Zr2TiAgC in P4/mmm by DFT-r2SCAN => intensity reflection coefficient at 450 nm 50 %, intensity reflection coefficient at 550 nm 49 %, intensity reflection coefficient at 633 nm 45 %, intensity reflection coefficient at 650 nm 45 %
Ga4La2Pt3Zn in P-4m2 by DFT-r2SCAN => PDOS(EF) of lanthanum 5d orbitals per eV per atom of La 0.90, PDOS(EF) of lanthanum 4f orbitals per eV per atom of La 0.092, PDOS(EF) of platinum 5d orbitals per eV per atom of Pt 0.30, PDOS(EF) of zinc 3d orbitals per eV per atom of Zn 0.016, PDOS(EF) of gallium 4s orbitals per eV per atom of Ga 0.040, PDOS(EF) of gallium 4p orbitals per eV per atom of Ga 0.60
CaBe2Ge2-type Co2P2U by DFT-r2SCAN => stiffness coefficient c11 295 GPa, stiffness coefficient c12 108 GPa, stiffness coefficient c13 119 GPa, stiffness coefficient c33 334 GPa, stiffness coefficient c44 109 GPa, stiffness coefficient c66 71.8 GPa
Ir3Ti4V in I4/mmm by DFT-r2SCAN => absolute value of the spin moment μS at the V site (SOC included) 0.39 μ_B
EuIn2 in P63/mmc by DFT-r2SCAN => site-projected magnetic moment of Eu 6.90 μ_B
La5O12Ti2 in C2/m by DFT-HSE06 => calculated band gap Eg 0.00 eV
C12H20CuN12Na2O18 in P-1 by r²SCAN+rVV10 shifted to the HSE06 gap => principal refractive index at 589 nm (26° from a) 1.45, 589 nm refractive index along an indicatrix axis inclined at 28° to b 1.74, refractive index (589 nm, 55° from c) 1.75
CuScSi in P21/m by DFT-r2SCAN => N(EF) 0.13 per eV per atom
Ga4Pd5Y2 in Fmmm by DFT-r2SCAN => closest Pd–Ga contact distance 2.47 Å, closest Y–Ga contact distance 3.16 Å
Au6CrPd2 in C2/m by DFT-r2SCAN => stiffness coefficient c11 183 GPa, stiffness coefficient c12 142 GPa, stiffness coefficient c13 134 GPa, stiffness coefficient c22 183 GPa, stiffness coefficient c23 139 GPa, stiffness coefficient c33 188 GPa
Co2IrZr5 in I4/mcm by DFT-r2SCAN => mean atomic volume 18.4 Å³/atom
C13H13ClN4O7 in P-1 by r²SCAN+rVV10 => closest O–Cl contact distance 1.44 Å
Ni2ZnGa2 in P-3m1 by DFT-r2SCAN => real dielectric function ε1(633 nm) -1.7, Im(ε) at 633 nm 10
Na3Al(BO3)2 in P-3m1 by DFT-r2SCAN => in-plane (ab) hole effective mass 1.1 mₑ
CaRu2Zn2C in P4/mmm, 99Ru Mössbauer spectrum by DFT-r2SCAN => Ru isomer shift relative to Ru metal -0.32 mm/s, quadrupolar coupling constant at the Ru nucleus 0.89 mm/s, Ru-site Vzz 11.5 ×10²¹ V/m², Ru quadrupolar asymmetry parameter ηQ 0.18
AsBi3I4Sr8 in R-3m by r²SCAN+rVV10 => Bi-site Vzz 12.8 ×10²¹ V/m², Bi quadrupolar asymmetry parameter ηQ 0.61, Bi NQCC (absolute value) 131 MHz, frequency of the uppermost Bi NQR line 21.1 MHz, As-site Vzz 4.13 ×10²¹ V/m², As quadrupolar asymmetry parameter ηQ 0.00